Computed values

According to MACE-MPA-0 (machine-learned potential), YP5 (P21/m) (+1.6% uniaxial strain along [010]) has a lowest optical phonon at the zone centre (negative if imaginary) of 88.71 cm⁻¹.